{"compound": "amorphous indium zinc oxide with an atomic In:Zn ratio of 5:1", "system": "In atom (neighbours O at 2.15, 2.18, 2.19 and 2.19 Å; H at 1.84 Å; nearest metal Zn at 2.86 Å; 1.84 Å from the defect) at an O vacancy holding one H (charge -1; as H on metal; the missing O was bonded to 4 In; nearest metals In at 1.7 Å, In at 2.4 Å, In at 2.4 Å, In at 2.8 Å and Zn at 3.4 Å)", "method": "LAK on r2SCAN geometries", "remark": "such values missed their lab check, which had only other elements; a learned potential made the glass; metals trap two of the electrons, and in HSE06 such forms are almost never as stable as charge +1", "¹¹⁵In C_Q [MHz]": 296, "EFG asymmetry parameter η": 0.39}